DFT results

At the HSE06+SOC level, the junction between In0.25Al0.75As0.8125P0.1875 and In0.3125Al0.375Ga0.3125As0.0625P0.9375 on a (001) GaAs substrate shows a CBO (second layer relative to the first layer) of 0.0237 eV, a VBO (first layer relative to the second layer) of 0.201 eV, a calculated band gap E_g of the first layer of 1.85 eV and a calculated band gap E_g of the second layer of 2.08 eV.

At the HSE06+SOC level, the junction between CdS1−xSex (x = 0.1875) and MgSe1−xTex (x = 0.0625) on a (001) Hg0.6875Zn0.3125Se substrate shows a CBO (second layer relative to the first layer) of 1.21 eV, a VBO (first layer relative to the second layer) of 0.123 eV, a calculated band gap E_g of the first layer of 1.86 eV and a calculated band gap E_g of the second layer of 3.19 eV.

According to HSE06+SOC, Ge/In0.625Al0.25Ga0.125P on Ge(110) (remark: this method failed a lab check: barrier for electrons) has a CBO (second layer relative to the first layer) of 0.263 eV.

At the HSE06+SOC level, the junction between InxGa1−xP (x = 0.5) and In0.5Al0.5As0.4375P0.5625 on a (001) GaAs substrate shows a CBO (second layer relative to the first layer) of 0.0759 eV, a VBO (first layer relative to the second layer) of -0.0538 eV, a calculated band gap E_g of the first layer of 1.94 eV and a calculated band gap E_g of the second layer of 1.96 eV.

According to HSE06+SOC, the junction between Ge and MgS on a (110) In0.1875Al0.1875Ga0.625As substrate (remark: this method failed a lab check: barrier for electrons) has a CBO (second layer relative to the first layer) of 0.652 eV.

At the HSE06+SOC level, the junction between In0.1875Al0.0625Ga0.75As and AlxGa1−xAs (x = 0.875) on a (001) GaAs substrate shows a CBO (second layer relative to the first layer) of 0.298 eV, a VBO (first layer relative to the second layer) of 0.545 eV, a calculated band gap E_g of the first layer of 1.12 eV and a calculated band gap E_g of the second layer of 1.96 eV.

According to HSE06+SOC, In0.125Al0.875As0.9375P0.0625/AlAs0.9375P0.0625 on GaAs(001) has a CBO (second layer relative to the first layer) of -0.0166 eV, a VBO (first layer relative to the second layer) of 0.122 eV, a calculated band gap E_g of the first layer of 1.88 eV and a calculated band gap E_g of the second layer of 1.99 eV.

According to HSE06+SOC, the junction between ZnxCd1−xSe (x = 0.0625) and Zn0.125Cd0.8125Mg0.0625Se on a (001) Zn0.125Cd0.875Se substrate has a CBO (second layer relative to the first layer) of 0.0981 eV, a VBO (first layer relative to the second layer) of 0.0575 eV, a calculated band gap E_g of the first layer of 1.41 eV and a calculated band gap E_g of the second layer of 1.56 eV.

According to HSE06+SOC, the junction between InxGa1−xAs (x = 0.0625) and In0.5Ga0.5As0.6875P0.3125 on a (001) GaP0.5Sb0.5 substrate has a CBO (second layer relative to the first layer) of -0.0370 eV, a VBO (first layer relative to the second layer) of 0.149 eV, a calculated band gap E_g of the first layer of 0.943 eV and a calculated band gap E_g of the second layer of 1.05 eV.

At the a dielectric-dependent hybrid+SOC level, the junction between KxAg1−xNbO3 (x = 0.5) and SrHfxSn1−xO3 (x = 0.75) on a (001) PrScO3 substrate (remark: this method failed a lab check: barrier for electrons) shows a CBO (second layer relative to the first layer) of 3.16 eV.

At the HSE06+SOC level, AlN/Al0.4375Ga0.5625N on AlN(0001) shows a CBO (second layer relative to the first layer) of -0.895 eV, a calculated band gap E_g of the first layer of 5.64 eV and a calculated band gap E_g of the second layer of 4.26 eV.

At the HSE06+SOC level, the junction between InxAl1−xAs (x = 0.5) and GaAs1−xSbx (x = 0.5) on a (001) InP substrate shows a CBO (second layer relative to the first layer) of -0.0216 eV, a VBO (first layer relative to the second layer) of -0.667 eV, a calculated band gap E_g of the first layer of 1.43 eV and a calculated band gap E_g of the second layer of 0.741 eV.

According to a dielectric-dependent hybrid+SOC, the junction between SrSnxTi1−xO3 (x = 0.25) and CaSnO3 on a (001) SrTiO3 substrate (remark: this method failed a lab check: barrier for electrons) has a CBO (second layer relative to the first layer) of 0.598 eV.

According to HSE06+SOC, the junction between AlxGa1−xSb (x = 0.5625) and InAs on a (001) InAs0.9375Sb0.0625 substrate has a CBO (second layer relative to the first layer) of -1.33 eV, a VBO (first layer relative to the second layer) of 0.351 eV, a calculated band gap E_g of the first layer of 1.23 eV and a calculated band gap E_g of the second layer of 0.254 eV.

According to HSE06+SOC, the junction between Ge and ZnS0.3125Se0.625Te0.0625 on a (110) GaAs substrate (remark: this method failed a lab check: barrier for electrons) has a CBO (second layer relative to the first layer) of 0.0310 eV.

At the HSE06+SOC level, the junction between InAs1−xSbx (x = 0.3125) and InxAl1−xSb (x = 0.0625) on a (001) In0.0625Al0.9375Sb substrate (remark: a layer has next to no gap) shows a CBO (second layer relative to the first layer) of 1.40 eV, a VBO (first layer relative to the second layer) of 0.112 eV and a calculated band gap E_g of the second layer of 1.52 eV.